DFT results

With r2SCAN+rVV10, we obtain for Sr₂MnAlSe₅ (Cmc2₁, No. 36) a site-projected magnetic moment of Mn of 3.99 μ_B.
With r2SCAN+rVV10, we obtain for USn4Se7 (Cm) a site-projected magnetic moment of U of 1.84 μ_B.